With r2SCAN meta-GGA, we obtain for rock-salt NbC a C44 of 170.9 GPa, a Poisson's ratio (Hill) of 0.232, a polycrystalline longitudinal sound velocity of 8.745 km s⁻¹, a transverse elastic wave velocity in the polycrystal of 5.167 km s⁻¹ and a Debye characteristic temperature from elastic data of 756.1 K. In the lab, it shows a C44 of 150 GPa (rock salt, single crystal), a Poisson's ratio of 0.21 (fcc) and a Debye temperature of 761 K (calorimetric, per gram-atom of alloy, low-temperature heat capacity).
With r2SCAN+D3(BJ), we obtain for ZnSiN2 (P-6m2) a C44 of 133.3 GPa, a Poisson's ratio (Hill) of 0.342, a polycrystalline longitudinal sound velocity of 7.911 km s⁻¹, a transverse elastic wave velocity in the polycrystal of 3.874 km s⁻¹ and a Debye characteristic temperature from elastic data of 603.8 K.
With DFT (PBE), we obtain for HgCd3S3Se (P3m1) a C44 of 13.79 GPa, a Poisson's ratio (Hill) of 0.357, a polycrystalline longitudinal sound velocity of 3.630 km s⁻¹, a transverse elastic wave velocity in the polycrystal of 1.710 km s⁻¹ and a Debye characteristic temperature from elastic data of 190.5 K.
With SevenNet-0 (machine-learned potential), we obtain for Na2PtC2 (P-3m1) a C44 of 7.57 GPa and a Poisson's ratio (Hill) of 0.266.
With PET-OMAD-S (machine-learned potential), we obtain for La2PtZnGe2 (P-6m2) a C44 of 38.56 GPa.
Calculations on SrZn3O4 (R-3m) with SevenNet-l3i5+D3(BJ) (machine-learned potential) yield a C44 of 50.08 GPa.
With DFT (PBE), we obtain for fcc Pt a C44 of 65.51 GPa. In the lab, it shows a C44 of 76.5 GPa (single crystal, 300 K).
Calculations on MnFeNi6 (P4/mmm) with SevenNet-0 (machine-learned potential) yield a C44 of 76.17 GPa.
Calculations on Li4Rh2HgPb (R3m) with MACE-MPA-0 (machine-learned potential) yield a C44 of 15.89 GPa, a Poisson's ratio (Hill) of 0.382, a polycrystalline longitudinal sound velocity of 3.304 km s⁻¹, a transverse elastic wave velocity in the polycrystal of 1.446 km s⁻¹ and a Debye characteristic temperature from elastic data of 191.7 K.
With PET-OMat-S (machine-learned potential), we obtain for Sc2YN3 (P-3m1) a C44 of 133.2 GPa.
Calculations on Ba2CuTeO6 (I4/m) (on the lattice of Sr2CuTeO6) with SevenNet-0 (machine-learned potential) yield a C44 of 56.51 GPa, a Poisson's ratio (Hill) of 0.340, a polycrystalline longitudinal sound velocity of 5.384 km s⁻¹, a transverse elastic wave velocity in the polycrystal of 2.649 km s⁻¹ and a Debye characteristic temperature from elastic data of 376.1 K.
Calculations on PbAl2HfO6 (P4/mmm) with MACE-MPA-0 (machine-learned potential) yield a C44 of 116.7 GPa, a Poisson's ratio (Hill) of 0.249, a polycrystalline longitudinal sound velocity of 6.022 km s⁻¹, a transverse elastic wave velocity in the polycrystal of 3.482 km s⁻¹ and a Debye characteristic temperature from elastic data of 524.8 K.